Calculations on ordered Mg0.5Zn0.5S0.75Te0.25 in R3m (+1.5% biaxial strain in the (0001) plane) with DFT-PBEsol yield an energy relative to the unstrained cell of 3.350 meV/atom and a mean in-plane stress, positive in tension of 1.522 GPa. Calculations on HfPtPdCu in I-4m2 (+2.4% biaxial strain in the (001) plane) with DFT-HSE06 yield a lowest optical phonon at the zone centre (negative if imaginary) of 119.0 cm⁻¹.